DFT results

According to DFT (r2SCAN), MnFeAl4 (space group Cmmm) has a crystallographic density Dx of 4.42 g/cm3, an energy above the convex hull of competing phases of 65 meV/atom, a cohesive energy per atom of 3.91 eV per atom and a density of states at the Fermi energy of 0.29 per eV per atom.
According to DFT (r2SCAN), tetragonal C4 Mo1 Nb4 (space group No. 87) has a net magnetization of 0.00 μ_B/atom.
According to hybrid DFT (HSE06), trigonal Al1 Te1 (space group No. 164) has a calculated band gap Eg of 1.50 eV.
According to DFT (r2SCAN), orthorhombic Cu1 Er2 K1 Se4 (space group No. 63) has a crystallographic density Dx of 6.25 g/cm3 and an energy above the convex hull of competing phases of -10 meV/atom.
At the DFT (r2SCAN) level, hexagonal Hf2 Mn3 Si1 (space group No. 194) (remark: the magnetic order is undecided) shows a net magnetization of 0.24 μ_B/atom.
According to DFT (r2SCAN), a neutral vacancy on the Pr sublattice in tetragonal Ir2 Pr1 Sb2 (space group No. 129) (Pr-rich) has an E_f of 4.11 eV.
At the DFT (r2SCAN) level, cubic Ba1 O6 Ta2(100) surface (space group No. 225) (atoms: as cut) shows an ionization potential (semilocal DFT) of 6.32 eV and a depth of the conduction band minimum below the vacuum level in semilocal DFT of 3.82 eV.
At the r2SCAN+rVV10 level, Li2GeO3 (space group Cmc21) shows a net magnetization of 0.00 μ_B/atom.
According to r2SCAN+rVV10, KSbO3 (space group Fd-3m) has a crystallographic density Dx of 4.83 g/cm3, an energy above the convex hull of competing phases of 19 meV/atom and a cohesive energy per atom of 4.25 eV per atom.
At the r2SCAN+rVV10 level, hexagonal S2 Sn1 Ta1 (space group No. 194) shows a bulk modulus B0 of 84 GPa.
At the HSE06 with spin-orbit coupling where it matters, at 300 K level, hexagonal Ag7 Al8 Au1 O16 (space group No. 187) (carriers: electrons) shows a HSE06 electron DOS mass of 0.79 m0.
According to hybrid DFT (HSE06), rock-salt BaPo has a calculated Eg (direct) of 2.59 eV and a calculated Eg^SOC of 1.31 eV.